DFT results

[HSE06 hybrid DFT] SrHSI (P6_3mc): formation enthalpy = -1.41 eV per atom